| Formula | Space group | System | Theory | Remark | Result |
|---|---|---|---|---|---|
| ordered Cd0.25Zn0.75O | Cm, No. 8 | +0.75% equibiaxial strain in (001) | DFT-PBE | - | energy relative to the unstrained cell 0.624 meV/atom; mean in-plane stress, positive in tension 1.117 GPa |
| WO3 | Cmcm, No. 63 | under +4.5% shear between [001] and [100] | DFT-PBE | - | energy relative to the unstrained cell 5.810 meV/atom; shear stress 2.871 GPa |
| zinc-blende GaAs | F-43m | -0.8% uniaxial strain along [110] | DFT-PBE | - | energy relative to the unstrained cell 0.498 meV/atom; uniaxial stress, positive in tension -0.845 GPa |
| Ba2OTe | R-3m, No. 166 | +0.75% equibiaxial strain in (11-20) | DFT-PBE | - | energy relative to the unstrained cell 0.332 meV/atom; mean in-plane stress, positive in tension 0.230 GPa |
| ordered Sn0.25Ge0.75Se | C2/m, No. 12 | +1% equibiaxial strain in (001) | DFT-PBEsol | - | energy relative to the unstrained cell 1.701 meV/atom; mean in-plane stress, positive in tension 1.267 GPa |
| CrBr3 | - | 2D sheet, ε_biax = +1% in plane | MACE-MPA-0 (machine-learned potential) | - | energy relative to the unstrained cell 1.237 meV/atom; mean in-plane stress, positive in tension 0.424 N/m |
| Ta3N5 | Imm2, No. 44 | under biaxial strain of +3% in the (001) plane, other dimensions fixed | PET-OMAD-S+D3(BJ) (machine-learned potential) | - | energy relative to the unstrained cell 35.78 meV/atom; mean in-plane stress, positive in tension 15.79 GPa |
| Ti3Ir3GeSi2 | P-6, No. 174 | +1% equibiaxial strain in (0001) | PET-OMAD-S (machine-learned potential) | - | energy relative to the unstrained cell 3.730 meV/atom; mean in-plane stress, positive in tension 3.832 GPa |
| alpha-quartz SiO2 | P3221, No. 154 | under biaxial strain of -1.5% in the (0001) plane, other dimensions fixed | DFT-PBE | - | energy relative to the unstrained cell 2.077 meV/atom; mean in-plane stress, positive in tension -1.203 GPa |
| ordered Mg0.5Zn0.5O | C2/m, No. 12 | uniaxial [010] strain of +1% | DFT-r2SCAN | - | energy relative to the unstrained cell 0.775 meV/atom; uniaxial stress, positive in tension 2.591 GPa |
| Hf2Rh | I4/mcm, No. 140 | +2% equibiaxial strain in (100) | PET-OMAD-S (machine-learned potential) | - | energy relative to the unstrained cell 5.204 meV/atom; mean in-plane stress, positive in tension 2.387 GPa |
| BaCaGa4O8 | Imm2, No. 44 | -1% equibiaxial strain in (001) | PET-OMAD-S (machine-learned potential) | - | energy relative to the unstrained cell 1.424 meV/atom; mean in-plane stress, positive in tension -1.662 GPa |
| Co3NiSi8 | Cmmm | +2% biaxial strain in the (010) plane | GFN1-xTB (tight binding) | - | energy relative to the unstrained cell 4.161 meV/atom; mean in-plane stress, positive in tension 2.573 GPa |
| CuCo2InO4 | C2/m, No. 12 | +1% equibiaxial strain in (001) | PET-OMat-S (machine-learned potential) | - | energy relative to the unstrained cell 1.990 meV/atom; mean in-plane stress, positive in tension 2.937 GPa |
| Al3B5N8 | C2 | -1.5% biaxial strain in the (100) plane | rev-vdW-DF2 | - | energy relative to the unstrained cell 7.117 meV/atom; mean in-plane stress, positive in tension -8.452 GPa |
| In3GaP4 | Amm2 | -0.75% biaxial strain in the (001) plane | PET-MAD-S 1.6 (machine-learned potential) | - | energy relative to the unstrained cell 0.789 meV/atom; mean in-plane stress, positive in tension -0.699 GPa |
| Pb2ZrNbO6 | P4/mmm, No. 123 | uniaxial [110] strain of +3% | SevenNet-l3i5 (machine-learned potential) | - | energy relative to the unstrained cell 5.432 meV/atom; uniaxial stress, positive in tension 4.085 GPa |
| Pb3STe2 | I4/mmm, No. 139 | uniaxial [001] strain of +1.2% | PET-MAD-S 1.6 (machine-learned potential) | - | energy relative to the unstrained cell 1.364 meV/atom; uniaxial stress, positive in tension 1.113 GPa |
| Mg2ZnO3 | P-3m1, No. 164 | -3% strain along [0001], no Poisson relaxation | DFT-PBEsol | - | energy relative to the unstrained cell 9.428 meV/atom; uniaxial stress, positive in tension -10.32 GPa |
| HfNiGe2 | Pmn21, No. 31 | uniaxial [001] strain of -2.4% | SevenNet-0 (machine-learned potential) | - | energy relative to the unstrained cell 2.423 meV/atom; uniaxial stress, positive in tension -1.911 GPa |
| Fe3CoPt4Ni4 | Pmm2 | -1% uniaxial strain along [100] | PET-OMat-S (machine-learned potential) | - | energy relative to the unstrained cell 0.565 meV/atom; uniaxial stress, positive in tension -1.391 GPa |
| TaNbO5 | Pmc21 | -4.5% uniaxial strain along [100] | DFT-PBEsol | doubtful | energy relative to the unstrained cell 24.69 meV/atom |
| SnSi3C2Ge2 | Cm, No. 8 | under biaxial strain of +1% in the (001) plane, other dimensions fixed | DFT-r2SCAN | - | energy relative to the unstrained cell 2.605 meV/atom; mean in-plane stress, positive in tension 2.644 GPa |
| TiTaAl6 | Cmmm, No. 65 | -2% equibiaxial strain in (001) | PET-MAD-S 1.6 (machine-learned potential) | - | energy relative to the unstrained cell 11.67 meV/atom; mean in-plane stress, positive in tension -6.355 GPa |
| 4H-SiC | - | -1.6% equibiaxial strain in (0001) | SevenNet-0 (machine-learned potential) | - | energy relative to the unstrained cell 8.498 meV/atom; mean in-plane stress, positive in tension -8.373 GPa |
| InSe | R3m, No. 160 | under biaxial strain of +1.5% in the (0001) plane, other dimensions fixed | PBE+D3(BJ) | - | energy relative to the unstrained cell 2.735 meV/atom; mean in-plane stress, positive in tension 1.224 GPa |
| Y2ScInN4 | R3m, No. 160 | under biaxial strain of +1% in the (11-20) plane, other dimensions fixed | PET-OMat-S (machine-learned potential) | - | energy relative to the unstrained cell 3.157 meV/atom; mean in-plane stress, positive in tension 3.714 GPa |
| wurtzite AlN | P63mc | +1.6% uniaxial strain along [11-20] | MEAM (force field) | - | energy relative to the unstrained cell 1.199 meV/atom; uniaxial stress, positive in tension 1.838 GPa |
| Sb2Se3 | Pnma, No. 62 | +1.5% strain along [010], no Poisson relaxation | MACE-MPA-0+D3(BJ) (machine-learned potential) | - | energy relative to the unstrained cell 1.026 meV/atom; uniaxial stress, positive in tension 0.788 GPa |
| Ga4N3As | P3m1, No. 156 | uniaxial [1-100] strain of +1.5% | GFN1-xTB (tight binding) | - | energy relative to the unstrained cell 1.061 meV/atom; uniaxial stress, positive in tension 1.484 GPa |
| TaNbAsP | Pmm2, No. 25 | uniaxial [010] strain of +1.6% | PET-OMAD-S (machine-learned potential) | - | energy relative to the unstrained cell 2.238 meV/atom; uniaxial stress, positive in tension 2.824 GPa |
| tetragonal perovskite PbTiO3 | - | uniaxial [001] strain of +2.4% | SevenNet-l3i5 (machine-learned potential) | - | energy relative to the unstrained cell 0.832 meV/atom; uniaxial stress, positive in tension 0.805 GPa |